Simulation summary

* monoclinic O2Zr in P21/c, W-for-Zr substitution, charge +1, spin 1/2, about C1 symmetry, nucleus: Zr with 7 O at 2.05 to 2.27 Å, 3.44 Å from the atom with the most spin: DD-PBE0 on HSE06 geometries (remark: not checked against measurements) ⁹¹Zr quadrupole coupling constant C_Q -25.6 MHz